Calculated properties

a regular bond between Si and N near the interface of nitrided SiO2/Si(001) (1.5 Å into the amorphous SiO2 from interface 1, total charge 0, reaction: Si-N + HCl → Si-Cl + H-N) was studied in RPBE (remark: one path at one site in one model; may include a change elsewhere in the stack; not checked against measurements), where its energy of the initial state relative to the neutral site alone and HCl in the gas equals 1.69 eV, its energy of the transition state relative to the neutral site alone and HCl in the gas equals 4.45 eV and its energy of the final state relative to the neutral site alone and HCl in the gas equals 2.37 eV.